Mo2Ru3Ga in P4/mmm was studied in DFT-r2SCAN, where its PDOS(E_F) of molybdenum 4d orbitals per eV per atom of Mo equals 0.92, its PDOS(E_F) of ruthenium 4d orbitals per eV per atom of Ru equals 0.85, its PDOS(E_F) of gallium 4s orbitals per eV per atom of Ga equals 0.034 and its PDOS(E_F) of gallium 4p orbitals per eV per atom of Ga equals 0.17. Within DFT-r2SCAN, tetragonal TiRh₅Zn₄ in P4/mmm is found to have a density of electronic states at ε_F of 0.38 per eV per atom. Within DFT-r2SCAN, monoclinic Sc₂Ir₂Zn in C2/c is found to have a formation enthalpy of -0.8 eV atom⁻¹. Within r2SCAN+rVV10, tetragonal K₂AgBr₄ in P4/mmm is found to have a formation enthalpy of -1.3 eV atom⁻¹. Within DFT-r2SCAN, Th6Mn23-type Lu₆Fe₂₃ is found to have a volume per atom of 15 Å³/atom. triclinic Mn₅Sn(PO₄)₆ in P1 was studied in r2SCAN+U shifted to the HSE06 gap, where its calculated offset of the absorption onset above the band gap equals 0.47 eV, its threshold energy for direct absorption of 10 per micrometer equals 2.70 eV, its α_direct at λ = 589 nm equals 0.00 per μm and its ideal solar cell efficiency for a 0.5 μm thick absorber with direct absorption only equals 11.3 %. LiScNiSi in F-43m was studied in DFT-r2SCAN, where its electron DOS effective mass equals 3.9 mₑ, its N_c at 300 K equals 1.9e+20 per cm³, its ΔE to next CB equals 1.45 eV, its effective mass of a hole (m*_h) equals 0.45 mₑ, its hole density-of-states effective mass equals 2.4 mₑ and its valence band effective density of states N_v at 300 K equals 9.6e+19 per cm³. Within r2SCAN+rVV10, hexagonal TlBi₂ in P6/mmm is found to have a PDOS(E_F) of thallium 6s orbitals per eV per atom of Tl of 0.041, a PDOS(E_F) of thallium 6p orbitals per eV per atom of Tl of 0.32, a PDOS(E_F) of bismuth 6s orbitals per eV per atom of Bi of 0.044 and a PDOS(E_F) of bismuth 6p orbitals per eV per atom of Bi of 0.44. Within r2SCAN+rVV10, monoclinic Na₂Au₂ThTe₄ in C2/m is found to have a V_zz at the Na nucleus of 0.26 ×10²¹ V/m², a η_Q(Na) of 0.10, a Na NQCC (absolute value) of 0.664 MHz, a highest Na NQR frequency of 0.332 MHz, a V_zz at the Th nucleus of 13.6 ×10²¹ V/m² and a η_Q(Th) of 0.74. Within DFT-r2SCAN, tetragonal Ba₂PdPt₃Sn₄ in P-4m2 is found to have a density of 9.85 g/cc. triclinic C₄₀H₂₄S₂ in P-1 was studied in r2SCAN+rVV10, where its G equals 4.5 GPa, its tensile modulus equals 11.9 GPa, its Poisson's ratio σ equals 0.34, its density equals 1.43 g/cc, its incompressibility K equals 11.5 GPa and its universal elastic anisotropy index equals 2.9. tetragonal CuMg₃₀ZnO₃₂ in P4/mmm was studied in DFT-r2SCAN, where its ΔE_hull equals 12 meV atom⁻¹, its cohesive energy E_c equals 5.16 eV atom⁻¹ and its density equals 3.82 g/cc. tetragonal La₇Pt₂Zn in P4/mbm was studied in DFT-r2SCAN, where its V_zz at the Zn nucleus equals 0.37 ×10²¹ V/m², its η_Q(Zn) equals 0.00, its Zn NQCC (absolute value) equals 1.08 MHz and its highest Zn NQR frequency equals 0.324 MHz. Within r2SCAN+rVV10, orthorhombic ZnIBr in Ima2 is found to have a ΔE_hull of 31 meV atom⁻¹, a cohesive energy E_c of 2.35 eV atom⁻¹, a density of 4.40 g/cc and a heat of formation with spin-orbit effects included of -0.801 eV atom⁻¹. hexagonal Ti₄SbAsN₂ in P-6m2 was studied in DFT-r2SCAN, where its absorptive part of the interband relative permittivity at 3 eV equals 14 and its absorptive part of the interband relative permittivity at 5 eV equals 9.4. Within DFT-r2SCAN, tetragonal Pd₁₅CuBi₄ in P4/mmm is found to have a Bader partial charge averaged over Pd sites of -0.20 e, a Bader partial charge averaged over Cu sites of 0.26 e and a Bader partial charge averaged over Bi sites of 0.69 e. orthorhombic HfZrCu₆ in Pmm2 was studied in DFT-r2SCAN, where its plasma energy equals 4.16 eV, its RMS Fermi velocity equals 4.09 ×10⁵ m/s, its product of resistivity and mean free path equals 12.4 ×10⁻¹⁶ Ω m², its smallest intraband plasma frequency equals 3.54 eV, its Drude plasma energy (maximum over directions) equals 4.95 eV and its ρ_0λ along the best axis equals 8.62 ×10⁻¹⁶ Ω m². triclinic TlPTeO₅ in P-1 was studied in DFT-r2SCAN, where its Bader partial charge averaged over Tl sites equals 0.84 e, its Bader partial charge averaged over P sites equals 3.86 e, its Bader partial charge averaged over Te sites equals 2.49 e and its Bader partial charge averaged over O sites equals -1.44 e. tetragonal Ti₂P in I4/mmm was studied in DFT-r2SCAN, where its incompressibility equals 159 GPa. GdNi2 in Fd-3m was studied in DFT-r2SCAN, where its G equals 48.6 GPa, its tensile modulus equals 129 GPa, its Poisson's ratio σ equals 0.33, its density equals 10 g/cc, its incompressibility K equals 125 GPa and its universal elastic anisotropy index equals 0.20. Within DFT-HSE06, La2Pd4GaSb3 in P-4m2 is found to have a calculated band-gap energy of 0.0 eV. tetragonal LaMgSi in I4/mmm was studied in DFT-r2SCAN, where its number of electrons per f.u. not assigned to any atom equals 0.09. C14H22Cd2N6O12 in P-1 was studied in DFT-HSE06, where its calculated lowest direct bandgap equals 4.70 eV and its calculated band-gap energy (incl. SOC) equals 4.66 eV. Within DFT-r2SCAN, triclinic Tl(NO₃)₂ in P1 is found to have a mean Tl Bader volume of 23.8 Å^3, a mean N Bader volume of 5.7 Å^3 and a mean O Bader volume of 15.4 Å^3. Within DFT-r2SCAN, monoclinic CaLaB₅O₁₀ in P2₁/c is found to have an energy separation between the two highest valence bands of 0.00 eV. orthorhombic Sr₂PdCuAs₄ in Amm2 was studied in DFT-r2SCAN, where its Bader partial charge averaged over Sr sites equals 1.44 e, its Bader partial charge averaged over Pd sites equals -0.39 e, its Bader partial charge averaged over Cu sites equals 0.06 e and its Bader partial charge averaged over As sites equals -0.64 e. orthorhombic CaIrGa₃Al in Pmma was studied in DFT-r2SCAN, where its Ir 5d orbital occupancy per atom equals 8.1, its iridium 5d band centre (filled states only, Fermi level at zero) equals -3.34 eV, its Ga 4s orbital occupancy per atom equals 1.1, its gallium 4s band centre (filled states only, Fermi level at zero) equals -6.54 eV, its Ga 4p orbital occupancy per atom equals 2.3 and its gallium 4p band centre (filled states only, Fermi level at zero) equals -3.31 eV. Within r2SCAN+rVV10, monoclinic Ag₅MnBr₁₂ in C2/m is found to have a plasma energy of 1.03 eV, an RMS Fermi velocity of 1.35 ×10⁵ m/s, a product of resistivity and mean free path of 69.5 ×10⁻¹⁶ Ω m², a smallest intraband plasma frequency of 0.89 eV, a Drude plasma energy (maximum over directions) of 1.18 eV and a ρ_0λ along the best axis of 56.1 ×10⁻¹⁶ Ω m². La5Pb3C in P63/mcm was studied in DFT-r2SCAN, where its volume scaling exponent of the magnetic moment equals -0.46 and its incompressibility K equals 54.1 GPa. monoclinic Mg₂Pd₄Al₃ in C2/m was studied in DFT-r2SCAN, where its formation enthalpy equals -0.8 eV atom⁻¹. monoclinic Pd₂Zn in P2/m was studied in DFT-r2SCAN, where its mean ε2 over 800–2500 nm (interband only, no Drude term) equals 37. rhombohedral ScCrAs₂ in R-3m was studied in DFT-r2SCAN, where its net magnetization equals 0.46 T and its spin polarization of the density of states at the Fermi level equals -12 %.